Calculated properties

| crystal | case | theory | remark | kB T² d ln k/dT for the reaction from the adsorbed state at 400 °C [eV] | log10 of the rate constant from the adsorbed state in s⁻¹ at 400 °C | log10 kr (reverse reaction, kr in s⁻¹) at 400 °C | log10 of forward reaction events per site per second at 400 °C, disregarding the reverse reaction |
|---|---|---|---|---|---|---|---|
| dried a-SiO2 substrate with strained Si exposed at the surface and free OH at 1.4 groups/nm² | reaction MoO2Cl2 → MoO2Cl2* (in which the surface's O-Si bond parts) at a full inhibitor layer of butanethiol (bound by BuSH → C4H9S* + H*; 0.7 per nm²), 10 Pa gas pressure, 1.45 nm² cell | transition-state theory on optB88-vdW//r2SCAN+rVV10 | not checked against measurements; an unconfirmed saddle; one patch of a glass that a learned potential made; the slab has a lower form; with estimated vibrations | 0.15 | 10.7 | 6.5 | 2.9 |